DFT results

At the DFT-PBEsol level, diffusion of the Si vacancy along the coincidence interface of B20 CoSi(001) with Ta-terminated WC-type TaN(0001) (8:21 surface unit cells, twist angle 0°, in-plane strain in TaN of -0.5% and -1.5%) (remark: the same calculation in r2SCAN missed its lab check; an idealized interface; not relaxed in its magnetic state; the interface was relaxed in a higher electronic state) shows a defect segregation energy with respect to bulk CoSi (negative = bound) of -1.69 eV.